Calculated properties

M'-yttrium tantalate, element: Cu / the filling of voids (a learned potential's choice of filling) / Cu atoms taken up per formula unit 1